{"compound": "Te on Si's site near the interface of pseudomorphic Si0.75Ge0.25 on Si(001)", "system": "Δz = 2.0 Å into Si from interface 1, site with coordination 4 (all Si)", "method": "HISS", "remark": "one site in one model; the same calculation in HSE06 missed its lab check", "thermodynamic charge-state transition energy (+2/+1) from the valence band top of Si₀.₇₅Ge₀.₂₅ [eV]": 0.73, "thermodynamic charge-state transition energy (+1/0) from the valence band top of Si₀.₇₅Ge₀.₂₅ [eV]": 1.00}
{"compound": "Sn on Si's site near the interface of SiO2 on Si0.75Ge0.25(001) strained to Si", "system": "interface 1, depth 1.1 Å into a-SiO₂, 4 oxygen neighbors", "method": "TASK", "remark": "one site in one model; one charge is only metastable; the same calculation in HSE06 missed its lab check", "thermodynamic charge-state transition energy (0/-1) from the valence band top of Si₀.₇₅Ge₀.₂₅ [eV]": 1.53, "thermodynamic charge-state transition energy (0/-2) from the valence band top of Si₀.₇₅Ge₀.₂₅ [eV]": 0.99}